First-principles data

Calculations on hexagonal TaMnGe (P-62m) with DFT-r2SCAN (remark: metallic, and in good metals electrons carry most of the heat) yield a ratio of bulk modulus to shear modulus of 1.71, a v_l of 5.00 km/s, a transverse sound velocity of 2.87 km/s, an average elastic wave velocity v_m of 3.18 km/s, a θ_Debye of 385 K and a κ_L,min of 0.98 W/(m·K).
With DFT-r2SCAN, we obtain for orthorhombic CaMg2MoN4 (Pmn21) a ratio of bulk modulus to shear modulus of 2.36, a v_l of 7.08 km/s, a transverse sound velocity of 3.68 km/s, an average elastic wave velocity v_m of 4.12 km/s, a θ_Debye of 509 K and a κ_L,min of 1.4 W/(m·K).
With DFT-r2SCAN, we obtain for tetragonal BaRuZn2Ge (P4/mmm) (remark: metallic, and in good metals electrons carry most of the heat) a ratio of bulk modulus to shear modulus of 2.09, a v_l of 4.47 km/s, a transverse sound velocity of 2.41 km/s, an average elastic wave velocity v_m of 2.69 km/s, a θ_Debye of 283 K and a κ_L,min of 0.64 W/(m·K).
With DFT-r2SCAN, we obtain for hexagonal La2O2Se (P63/mmc) a ratio of bulk modulus to shear modulus of 2.04, a v_l of 5.12 km/s, a transverse sound velocity of 2.79 km/s, an average elastic wave velocity v_m of 3.11 km/s, a θ_Debye of 336 K and a κ_L,min of 0.78 W/(m·K).
With DFT-r2SCAN, we obtain for tetragonal Y2Ir3PtSi4 (P-4m2) (remark: metallic, and in good metals electrons carry most of the heat) a ratio of bulk modulus to shear modulus of 2.55, a v_l of 5.20 km/s, a transverse sound velocity of 2.64 km/s, an average elastic wave velocity v_m of 2.96 km/s, a θ_Debye of 345 K and a κ_L,min of 0.89 W/(m·K).
Calculations on trigonal MgSbAsO6 (P-31c) with DFT-r2SCAN yield a ratio of bulk modulus to shear modulus of 1.74, a v_l of 6.73 km/s, a transverse sound velocity of 3.84 km/s, an average elastic wave velocity v_m of 4.26 km/s, a θ_Debye of 575 K and a κ_L,min of 1.6 W/(m·K).
With DFT-r2SCAN, we obtain for orthorhombic CrNiAl12 (Amm2) (remark: metallic, and in good metals electrons carry most of the heat) a ratio of bulk modulus to shear modulus of 1.91, a v_l of 7.20 km/s, a transverse sound velocity of 3.99 km/s, an average elastic wave velocity v_m of 4.45 km/s, a θ_Debye of 536 K and a κ_L,min of 1.4 W/(m·K).
With DFT-r2SCAN, we obtain for tetragonal Ti8FeRh3 (P4/mmm) (remark: metallic, and in good metals electrons carry most of the heat) a ratio of bulk modulus to shear modulus of 1.79, a v_l of 5.98 km/s, a transverse sound velocity of 3.38 km/s, an average elastic wave velocity v_m of 3.76 km/s, a θ_Debye of 455 K and a κ_L,min of 1.2 W/(m·K).
With DFT-r2SCAN, we obtain for orthorhombic SrNi2Ge (Pmmn) (remark: metallic, and in good metals electrons carry most of the heat) a ratio of bulk modulus to shear modulus of 2.35, a v_l of 4.33 km/s, a transverse sound velocity of 2.26 km/s, an average elastic wave velocity v_m of 2.53 km/s, a θ_Debye of 282 K and a κ_L,min of 0.69 W/(m·K).
With DFT-r2SCAN, we obtain for orthorhombic Mg3ScS4 (Cmmm) (remark: metallic, and in good metals electrons carry most of the heat) a ratio of bulk modulus to shear modulus of 1.50, a v_l of 7.09 km/s, a transverse sound velocity of 4.22 km/s, an average elastic wave velocity v_m of 4.67 km/s, a θ_Debye of 532 K and a κ_L,min of 1.3 W/(m·K).
With DFT-r2SCAN, we obtain for CaCrRuP2 (I-4m2) (remark: metallic, and in good metals electrons carry most of the heat) a ratio of bulk modulus to shear modulus of 1.26, a v_l of 6.15 km/s, a transverse sound velocity of 3.82 km/s, an average elastic wave velocity v_m of 4.21 km/s, a θ_Debye of 498 K and a κ_L,min of 1.2 W/(m·K).
Calculations on rhombohedral TlPrTe2 (R-3m) with r2SCAN+rVV10 yield a ratio of bulk modulus to shear modulus of 1.68, a v_l of 2.97 km/s, a transverse sound velocity of 1.71 km/s, an average elastic wave velocity v_m of 1.90 km/s, a θ_Debye of 171 K and a κ_L,min of 0.32 W/(m·K).
Calculations on AcCl3 (P63/m) with r2SCAN+rVV10 yield a ratio of bulk modulus to shear modulus of 1.92, a v_l of 3.37 km/s, a transverse sound velocity of 1.87 km/s, an average elastic wave velocity v_m of 2.08 km/s, a θ_Debye of 202 K and a κ_L,min of 0.42 W/(m·K).
With r2SCAN+rVV10, we obtain for Sr2Ca2As2O (I4/mmm) a ratio of bulk modulus to shear modulus of 1.34, a v_l of 5.35 km/s, a transverse sound velocity of 3.27 km/s, an average elastic wave velocity v_m of 3.61 km/s, a θ_Debye of 371 K and a κ_L,min of 0.79 W/(m·K).
With r2SCAN+U, we obtain for BaCoF5 (C2/m) a ratio of bulk modulus to shear modulus of 1.91, a v_l of 4.55 km/s, a transverse sound velocity of 2.53 km/s, an average elastic wave velocity v_m of 2.82 km/s, a θ_Debye of 350 K and a κ_L,min of 0.93 W/(m·K).
Calculations on Sr2Pd4InSi3 (P-4m2) with DFT-r2SCAN (remark: metallic, and in good metals electrons carry most of the heat) yield a ratio of bulk modulus to shear modulus of 2.99, a v_l of 4.59 km/s, a transverse sound velocity of 2.21 km/s, an average elastic wave velocity v_m of 2.48 km/s, a θ_Debye of 274 K and a κ_L,min of 0.69 W/(m·K).